Calculated properties

With r²SCAN+rVV10, we obtain for Cs2Na2P2Se6 (C2/m) an energy of formation of -0.88 eV per atom.